Crystal	Space group	System	Method	Density of states within about 0.4 eV of the Fermi energy [states/eV per atom]
BaCaPtAl intermetallic	R3m, No. 160	La_Ba center, on 1 of 7 sublattice sites	HSE	0.736
Sr2RhNi3Sb4	C222	-	GGA-PBEsol	0.621